Compound & System & Functional & Remark & Mg(film)–Cu(electrode) contacts per unit interface area [per nm²] & Length of the shortest contact between magnesium in the film and copper in the electrode [Å] & Average contact length d_avg from magnesium in the film to copper in the electrode [Å] \\
\hline
a shorted capacitor of wurtzite Zn0.67Mg0.33O (0001) between Cu(111) electrodes & 8 cation planes thick, ordered alloy with zigzag chains of the rarer cation, fcc Cu strained to fit the film, abrupt single-domain model, at the interface that the polarization points away from & r²SCAN+rVV10 & not checked against measurements & 9.8 & 2.86 & 3.04 \\